r²SCAN+rVV10 gives Ni₂SeO in Fmmm a formation energy of -0.4 eV per atom.

PBEsol+SOC predicts that GaB₂ in P6/mmm (lattice parameters set to AlB₂ values) has a density of states within about 0.2 eV of the Fermi level of 0.137 states/eV per atom.